DFT results

* RbCr2HTe2 [P4/mmm]: r²SCAN+rVV10 formation energy from the elements -0.55 eV atom⁻¹
* CsLa2Br4Cl [I4/mcm]: HSE06+D3 energy relative to competing phases 48 meV per atom
* NaBa3BiO6 [R-3c]: r²SCANh calculated VBM–CBM gap 3.44 eV
* FeAg7O2 [R-3m]: r²SCAN maximum magnetic moment on an individual atom 3.78 μB, volume magnetization μ_0M 0.00 T, modulus of the electron spin polarization P(E_F) 0.0 %, energy advantage of parallel spin alignment over the best alternative arrangement -67 meV per magnetic atom